{"formula": "MgCrO3", "sg": "Pm-3m", "case": "with the lattice vectors of MgVO3", "xc": "PBE", "magnetic moment [μB/atom]": 0.40}
{"formula": "V10Fe2CdSn3", "sg": "Pmmm", "xc": "PBE", "magnetic moment [μB/atom]": 0.09}